formula  symmetry  method  magnetic moment [μB per atom]
Cr₃MoO₈  #65  HSE06  0.67